At the vdW-DF-cx level, a 2D slab of WMoTe4 shows an electron affinity of 3.75 eV.
At the DFT-HSE06 level, a (010)-oriented surface of monoclinic In3GaAs2Sb2 (Cm, monoclinic) (film thickness 6.6 Å) shows an electron affinity of 4.30 eV.
Experimentally, In2O3 (Ia-3) has an electron affinity of 4.5 eV. At the PBE+rVV10L level, a (0001)-oriented surface of rhombohedral In2O3 (film thickness 9.8 Å) shows an electron affinity of 5.16 eV.
According to PBE+D3(BJ), a 2D slab of orthorhombic Sb2Te3 (Pnma, orthorhombic) (number of layers: 2) has an electron affinity of 4.06 eV.
At the DFT-PBE level, a (10-11)-oriented surface of trigonal SrCd2As2 (P-3m1, trigonal) (film thickness 6.8 Å) shows an electron affinity of 3.09 eV.
According to DFT (LDA), a 2D slab of orthorhombic SnSO4 (Pnma, orthorhombic) (number of layers: 2) has an electron affinity of 4.54 eV.
According to PBE+D3(BJ), a sheet of SnSe2 has an electron affinity of 5.28 eV.
At the DFT-PBEsol level, a (11-20)-oriented surface of trigonal Zn2AsI (P3m1, trigonal) (film thickness 4.2 Å) shows an electron affinity of 3.07 eV.
According to DFT-PBEsol, a (10-10)-oriented surface of 2H-SiC (P63mc, hexagonal) (H-terminated 8.0 Å slab) has an electron affinity of 2.16 eV.
At the HSEsol level, a sheet of In3GaSe3S (Cm) (1 layer) (remark: doubtful) shows an electron affinity of 4.01 eV.
Measurements on AlN (wurtzite, P63mc) find an electron affinity of 1.9 eV (298 K). At the r2SCAN+D3(BJ) level, a (10-10)-oriented surface of wurtzite AlN (P63mc, hexagonal) (film thickness 5.4 Å) shows an electron affinity of 2.89 eV.
As measured, GaP (cubic, F-43m) has an electron affinity of 3.8 eV. At the HSE06@PBE level, a (11-20)-oriented surface of wurtzite GaP (film thickness 9.7 Å) shows an electron affinity of 3.64 eV.